DFT results

1. α-cristobalite SiO2(101) with 4.9 single silanols per nm², band of the bend of OH bonded to Hf and Si (one mode per cell) at the reacting site after the step O-HfBr3* + H2S → O-HfBr2(SH)* + HBr (earlier: HfBr4 binds at O-H and loses Br as HBr), 1.6 nm² cell: rev-vdW-DF2 (remark: not checked against measurements; the product may have lower forms) infrared intensity (per cell, field normal to the surface) 120 km/mol